crystal; symmetry; system; experiment; functional; remark; result
Rb3AgMnO4; C2/c; -; -; PBE+U; -; net moment 0.00 μB/atom
monoclinic NaOH; -; -3% [100] uniaxial strain; -; PBE; -; mean transverse strain 0.862 %
CuReO4; Fd-3m, #227; -; -; LAK; doubtful; hole mass (harmonic mean over directions) 3.353 m_e
TaVSe5; I4mm, #107; -; -; PBEsol; -; "density 4.108 g/cm³; mean distance to the nearest neighbour 2.333 Å; lattice constant a 6.578 Å; lattice constant c 11.71 Å; mean distance from the Se site to its 2 nearest neighbours 2.387 Å"
AlCu2InO4; C2/m; -; -; PBEsol; -; mean electron mass 0.51 m_e
Cs2CdSnBr5Cl; Amm2; at 6 GPa; -; revPBE; -; calculated smallest direct gap 1.352 eV
Ta5NbN3; Cm; -; -; PBEsol; -; density of states within about 0.2 eV of the Fermi level 0.363 states/eV per atom
ZnSiN2; R3m; -; -; GW (G₀W₀@PBE); -; calculated smallest direct gap 1.971 eV
Sn5Ge5Si6; Cm, #8; -; -; PET-OMat-S (machine-learned potential); -; lowest optical phonon at the zone centre (negative if imaginary) 31.62 cm⁻¹
wurtzite InAs; P63mc; +1.5% shear strain between [1-100] and [11-20]; -; LDA; -; "mean distance to the nearest neighbour 2.608 Å; shortest distance from As to its first shell of neighbours 2.608 Å; longest distance from As to its first shell of neighbours 2.619 Å"
trigonal Te; P3121, #152; -2.4% equibiaxial strain in (0001), other strain components zero; -; PBE+D3(BJ); -; lowest optical phonon at the zone centre (negative if imaginary) 82.67 cm⁻¹
PtAg4; Immm, #71; -; -; EAM (force field); -; lowest optical phonon at the zone centre (negative if imaginary) 60.51 cm⁻¹
Si3GeSn2; Imm2; +3% uniaxial strain along [010]; -; WC; -; density of states within about 0.2 eV of the Fermi level 0.140 states/eV per atom
HfSeTe; -; sheet; -; rSCAN; -; ionization energy 5.04 eV
Nb3Au; Pm-3n; -; a = 5.2 Å (A15); r2SCAN; -; "lattice constant a 5.213 Å; density 11.15 g/cm³; mean distance to the nearest neighbour 2.684 Å; shortest distance from Nb to its first shell of neighbours 2.607 Å; longest distance from Nb to its first shell of neighbours 3.192 Å"
Ba2SrSO6; Fm-3m, #225; -; -; PBEsol; -; "density 6.048 g/cm³; mean distance to the nearest neighbour 2.002 Å; lattice constant a 8.136 Å; mean distance from the S site to its 6 nearest neighbours 1.694 Å"